Computed values

At the optB88-vdW//r²SCAN+rVV10 level, the reaction RuCpEt(CO)2 → Ru(C5H5)(CO)2* + Et* (RuCpEt(CO)2 = dicarbonyl(cyclopentadienyl)(ethyl)ruthenium) on amorphous HfO2 with 6.7 OH per nm² (1.19 nm² cell) (remark: not checked against measurements; one patch of a glass that a learned potential made) shows an E(adsorbed products) − E(separated reactants) of 0.28 eV.